DFT results

[DFT-PBEsol] Ti₃Ir (Fm3̄m, no. 225): density of states N(E) averaged over approximately E_F ± 0.2 eV = 1.481 states/eV per atom, mean carrier speed at the Fermi energy = 3.209 10⁵ m/s, isotropic shear modulus μ (Hill approximation) = 67.08 GPa, isotropic Young's modulus in the Voigt–Reuss–Hill (VRH) scheme = 179.4 GPa, C11 = 265.9 GPa, C12 = 142.4 GPa
[r2SCAN+D3(BJ)] ordered Hf₀.₇₅Ti₀.₂₅Bi (Pmmn, no. 59), 2D slab, 1 monolayer (remark: doubtful): density of states N(E) averaged over approximately E_F ± 0.2 eV = 0.490 states/eV per atom